Within MS0, Zr3Co8In (No. 156) (NSP calculation) (remark: doubtful: it includes the strain energy of another functional's geometry) is found to have an energy relative to the ferromagnetic start of 243.0 meV per Co atom.

ZnNi5 (No. 189) was studied in PET-OMat-S (machine-learned potential), where its shear modulus (Hill average) equals 69.92 GPa, its Young's modulus (Hill average) equals 185.9 GPa, its energy relative to the Cmmm structure equals 21.02 meV/atom, its Poisson's ratio (Hill average) equals 0.329, its longitudinal speed of sound in a polycrystal equals 5.558 km/s and its transverse speed of sound in a polycrystal equals 2.804 km/s.

Within r2SCAN, CaPtPdGe2 (I-4m2) is found to have a volume of 18.8 Å³/atom.

Ag2CuAl4 (No. 160) (-3% (0001) biaxial strain, out-of-plane dimension fixed) was studied in PBEsol (remark: doubtful), where its density of states within about 0.2 eV of the Fermi level equals 0.276 states/eV per atom.